Simulation summary

Within GGA-PBEsol, RbLi2BN2 [I4/mmm] is found to have a refractive index difference ne − no of 0.188.